Computed values

crystal & case & method & remark & passivation reaction energy referenced to Cl2 molecules, with the Fermi level at mid-gap of amorphous InGaZnO4 (negative = exothermic) [eV] & E_reaction (passivation by HCl, −1/2 H2) at EF = E_midgap of a-InGaZnO4, negative for exothermic [eV] \\
\hline
missing O atom with Cl added, near the boundary of amorphous SiO2 on amorphous InGaZnO4 & in the amorphous InGaZnO4, 2.2 Å away from interface 1 & HISS & one site in one model; a lower structure may be missing; not checked against measurements & -1.25 & -0.23 \\